Simulation summary

GaLa$_3$O$_6$ (Cmc2$_1$, no. 36) was studied in r2SCAN, where its r2SCAN work of adhesion to Ag(001) equals 0.44 J/m2, its r²SCAN-calculated excess energy per unit area of the interface with Ag(001) equals 1.43 J/m2 and its adhesion-to-cohesion ratio for contact with silver (001) at the r²SCAN level equals 0.22.
Hf3SnO8 (P2) was studied in r2SCAN, where its r2SCAN work of adhesion to Ag(001) equals 1.00 J/m2 and its adhesion-to-cohesion ratio for contact with silver (001) at the r²SCAN level equals 0.50.
CuLaOSe (P4/nmm, no. 129) was studied in r2SCAN, where its r2SCAN work of adhesion to Ag(001) equals 0.65 J/m2, its r²SCAN-calculated excess energy per unit area of the interface with Ag(001) equals 0.95 J/m2 and its adhesion-to-cohesion ratio for contact with silver (001) at the r²SCAN level equals 0.33.
Hf$_3$O$_8$Si (P$\bar{4}$3m, no. 215) was studied in r2SCAN, where its r2SCAN work of adhesion to Ag(001) equals 0.35 J/m2 and its adhesion-to-cohesion ratio for contact with silver (001) at the r²SCAN level equals 0.17.
Within r2SCAN, Ge$_2$O$_7$Y$_2$ (P2$_1$/c, no. 14) is found to have a r2SCAN work of adhesion to Ag(001) of 0.43 J/m2, a r²SCAN-calculated excess energy per unit area of the interface with Ag(001) of 1.63 J/m2 and an adhesion-to-cohesion ratio for contact with silver (001) at the r²SCAN level of 0.21.
Within r2SCAN, rock salt BaO is found to have a r2SCAN work of adhesion to Ag(001) of 0.38 J/m2.
Within r2SCAN, O$_8$SiZr$_3$ (I$\bar{4}$2m, no. 121) (partner: Ag(001), face: (1 1 2)) is found to have a r2SCAN work of adhesion to Ag(001) of 0.45 J/m2.
Within r2SCAN, ScSe5 (Cmcm) is found to have a r2SCAN work of adhesion to Ag(001) of 0.66 J/m2, a r²SCAN-calculated excess energy per unit area of the interface with Ag(001) of 0.37 J/m2 and an adhesion-to-cohesion ratio for contact with silver (001) at the r²SCAN level of 0.33.